Q: What does PBEsol give for diffusion of the pair of substitutional Si and a vacancy on Ta sites along the (11-21) twin boundary in WC-type TaN (remark: not checked against measurements; not relaxed in its magnetic state)?
A: The defect segregation energy with respect to bulk TaN (negative = bound) is -2.70 eV.